DFT results

compound & space group & method & mean Bader charge (La) [e] & mean Bader charge (Gd) [e] & mean Bader charge (O) [e] \\
\hline
Gd3La5O12 & #1 & r2SCAN & 2.10 & 2.12 & -1.41 \\